{"formula": "amorphous oxide of In and Zn in the atomic ratio 1:2", "case": "O atom (bonded to 4 In; 2.88 Å from the defect) at interstitial H (charge +1; as a hydroxyl; nearest metals Zn at 2.4 Å, Zn at 2.5 Å, Zn at 2.5 Å, In at 2.6 Å and Zn at 2.6 Å)", "xc": "LAK on r²SCAN geometries", "remark": "such values missed their lab check; a learned potential made the glass", "¹⁷O NMR quadrupolar coupling parameter C_Q [MHz]": 1.57}
{"formula": "amorphous multicomponent oxide with In, Ga and Zn cations in a mole ratio of 1:4:1", "case": "O atom (bonded to 2 Ga and 1 Zn; 3.01 Å from the defect) at interstitial H (charge -1; as a hydroxyl; nearest metals Ga at 2.4 Å, Zn at 2.5 Å, Ga at 2.8 Å, In at 2.8 Å and Zn at 3.0 Å)", "xc": "LAK on r²SCAN geometries", "remark": "such values missed their lab check; a learned potential made the glass; metals trap two of the electrons, and in HSE06 such forms are almost never as stable as charge +1", "¹⁷O NMR quadrupolar coupling parameter C_Q [MHz]": 4.41}
{"formula": "amorphous oxide of Ga and Zn in the atomic ratio 1:2", "case": "O atom (bonded to 1 Ga and 3 Zn; 2.61 Å from the defect) at interstitial H (charge -1; as a hydroxyl; nearest metals Zn at 2.2 Å, Zn at 2.4 Å, Zn at 2.4 Å, Zn at 2.4 Å and Zn at 2.7 Å)", "xc": "r²SCAN", "remark": "such values missed their lab check; a learned potential made the glass; metals trap two of the electrons, and in HSE06 such forms are almost never as stable as charge +1; includes a lasting rearrangement of the glass", "¹⁷O NMR quadrupolar coupling parameter C_Q [MHz]": 2.71, "EFG asymmetry parameter η": 0.80}
{"formula": "amorphous multicomponent oxide with In, Ga and Zn cations in a mole ratio of 2:1:2", "case": "O atom (bonded to 2 Ga and 2 Zn at 1.91 to 2.25 Å), defect-free, quenched sample 6", "xc": "HSE06 on r²SCAN geometries", "remark": "such values missed their lab check; a learned potential made the glass; the sign means little, as η is near 1", "¹⁷O NMR quadrupolar coupling parameter C_Q [MHz]": 3.24}